Computed values

compound	system	theory	remark	binding energy (positive if bound) relative to interstitial H 4.7 Å into the monoclinic HfO2 (Fermi level at the VBM of monoclinic HfO2) [eV]
O vacancy plus H close to the interface between monoclinic-phase HfO2(001) and amorphous SiO2	0.8 Å into the monoclinic HfO2 from interface 2	r2SCAN	one site in one model; the defect moves or rebonds away from this site; the passivant doesn't stay bonded at the defect; includes a wider rearrangement of the stack; its depth differs with its charge; not checked against measurements	0.27